Formula, Case, Theory, Remark, Result
amorphous SiO2 with 4.1 OH per nm², "band of the Si-O stretch of OH bonded to Si (mixed with the motion of the slab's own bonds; one mode per cell) at the reacting site before the step O-H* + SiMe3(OEt) → O-SiMe3* + EtOH, 1.5 nm² cell", r2SCAN+rVV10, "not checked against measurements; one small patch, and a learned potential made the glass; less sure, as it couples to atoms that were held", IR band intensity per simulation cell (electric field along the surface normal) 9.3 km/mol
otherwise H-saturated Si(110) surface, "band of the bend of GeH bonded to Ge and two Si (2 modes per cell) at the reacting site after the step SiH4(g) → SiH3* + H* (at two bonded surface atoms (bare Ge and bare Ge)), 1.3 nm² supercell", DFT-PBEsol, "not checked against measurements; the product may have lower forms; rough, from few k-points", total in-plane IR intensity per cell (both components added) 550 km/mol